Calculations on the initial uptake of tetrakis(tert-butoxo)hafnium after the inhibitor bis(dimethylamino)dimethylsilane (100 Pa; a full layer wherever it stays) on bare Ru(0001) as against amorphous HfO2 with 6.7 × 10¹⁴ OH/cm² (10 Pa precursor partial pressure) with transition-state theory on rev-vdW-DF2//r2SCAN+rVV10 (no better than guessing on published processes) (remark: this method missed its lab check on sticking probabilities; first steps on ideal surfaces, not a film's selectivity; one patch of a glass that a learned potential made; this approach missed its lab check on selectivity; uptake on HfO2 is rough; uptake on Ru(0001) may be too high) yield a log10 of the Ru(0001)/HfO2 uptake rate ratio at 150 °C of -6.8, a log10 of the Ru(0001)/HfO2 uptake rate ratio at 250 °C of -5.3 and a log10 of the Ru(0001)/HfO2 uptake rate ratio at 350 °C of -4.2.